DFT results

Formula	Space group	System	Method	Remark	Result
an isolated pair of neutral C and Co atoms	-	lowest electronic state found, the interaction energy over the bare nuclei's repulsion	scalar-relativistic r²SCAN	not checked against measurements; r2SCAN's free Co atom has a configuration that isn't the lowest in CCSD(T)	screening function at an interatomic distance of 0.6 Å 0.0458; screening function at an interatomic distance of 0.7 Å 0.0274; screening function at an interatomic distance of 0.8 Å 0.0163; screening function at an interatomic distance of 0.9 Å 0.00938; screening function at an interatomic distance of 1 Å 0.00495; screening function at an interatomic distance of 1.1 Å 0.00196
trigonal W2C (ditungsten carbide)	P-31m, #162	Ti(i) diffusion	optB86b-vdW on r²SCAN geometries	not checked against measurements	migration energy for three-dimensional diffusion 1.36 eV; E_sol of Ti at the highest saddle point (μ_Ti = E_bulk) 5.27 eV
SiH2OH adsorbed on Mo(110)	-	-	rev-vdW-DF2	some starts fell apart, so it may be short-lived	net Bader charge of the adsorbate -0.49 e; work function shift on adsorption at 1 adsorbate per 1.12 nm² -0.09 eV; highest-frequency harmonic mode of the adsorbate 3721 cm-1
GaAs (gallium arsenide)	-	pair made of an interstitial H atom and an interstitial H atom (H(i)–H(i)), charge 0, Cs but nearly D2d symmetry, local vibrational mode: the 2nd highest of 4, mainly a rattling of the whole H2 molecule	PBEsol at r²SCAN's lattice	-	vibrational wavenumber in the harmonic approximation using a cell with 64 sites and a single k point 689 cm-1
As dangling bond (back-bonds to one As, one Ga and one In) near Al2O3 on In0.5Ga0.5As(001) with an As-terminated surface	-	1.4 Å into the In0.5Ga0.5As from interface 2, the lower As-terminated (001) face of In0.5Ga0.5As against Al2O3, total charge 0, reaction: among the atoms of As• + HCl, a step that breaks As-H and forms As-H	r²SCAN+rVV10	one path at one site in one model; a more direct path may be much lower; not checked against measurements	E_TS − E(DB⁰) − E(HCl, gas) 0.29 eV
amorphous 4:2:3 indium-gallium-zinc oxide	-	O atom (bonded to 1 In and 3 Zn; 3.72 Å from the defect) at an O vacancy holding one H (charge +1; as H on metal; the missing O was bonded to 1 In, 1 Ga and 1 Zn; nearest metals Ga at 1.9 Å, Zn at 2.3 Å, In at 2.6 Å, Zn at 3.0 Å and In at 3.5 Å)	r²SCAN	such values missed their lab check; a learned potential made the glass; the sign means little, as η is near 1	¹⁷O QCC (C_Q) -2.10 MHz; η_Q 0.93
reaction H2O* + O* → 2 OH* on Si-terminated tetragonal MoSi2(112)	-	-	optB88-vdW//rev-vdW-DF2	not checked against measurements	reaction energy E_rxn, non-interacting separate adsorbates -1.36 eV
the reaction Ru(PF2)2(PF3)* → Ru(PF2)2* + PF3* on Ru(0001)	-	-	harmonic transition-state theory on optB88-vdW//rev-vdW-DF2	the same calculation in rev-vdW-DF2 missed its lab check on barriers	log10 of the reverse rate coefficient in s⁻¹ per surface site at 300 °C, for unit coverages of the reacting species 9.5